r²SCAN+SOC predicts that PdCuSn4 (space group P4/mmm) (+0.75% uniaxial strain along [001]) has an electronic DOS in a window of about ±0.2 eV centered on the Fermi energy of 0.319 states/eV per atom, a strain-induced change in total energy of 0.155 meV atom⁻¹ and a σ_uniaxial (tensile > 0) of 0.483 GPa. MS-PBEl predicts that MoNb2O6Ti (space group R3) (remark: doubtful: it includes the strain energy of another functional's geometry) has an enthalpy of formation of -2.13 eV atom⁻¹. HSE06+D3(BJ) gives HfPtS6V (space group P-31c) a calculated band gap of 0.00 eV. PET-MAD-S 1.6+D3(BJ) (machine-learned potential) gives BaBiK (space group F-43m) a lowest zone-center optical phonon frequency (negative if imaginary) of 83.63 cm⁻¹. r²SCANh gives CaMgO7V2 (space group C2) a calculated minimum vertical band gap of 4.522 eV. MACE-MPA-0+D3(BJ) (machine-learned potential) gives Lu3NbO7 (space group Pnma) a lowest zone-center optical phonon frequency (negative if imaginary) of 33.70 cm⁻¹. rev-vdW-DF2 gives Ge4SeF6 (space group R3) an enthalpy of formation of -1.77 eV atom⁻¹. MS2 predicts that AgMg6Ni2 (space group P-3m1) (on the lattice of Mg6Ir2Ag) has an electronic DOS in a window of about ±0.2 eV centered on the Fermi energy of 0.457 states/eV per atom. HSE12s predicts that Fe2HfPd9 (space group P4/mmm) (+2% biaxial strain in the (110) plane) has a calculated band gap of 0.00 eV. DD-RSH-CAM predicts that kesterite copper zinc silicon sulfide has a calculated minimum vertical band gap of 3.479 eV. In experiments on Cu2ZnSiS4 (wurtz-stannite, Pmn21), the smallest direct gap is 3.48 eV (single crystal, E parallel to c, extrapolated to 0 K, piezoreflectance). rVV10 predicts that C16H4F6P2O2 (space group P-1) has a lowest zone-center optical phonon frequency (negative if imaginary) of 34.33 cm⁻¹. PBEsol gives ScTiGeN (space group P-3m1) a calculated band gap of 0.00 eV.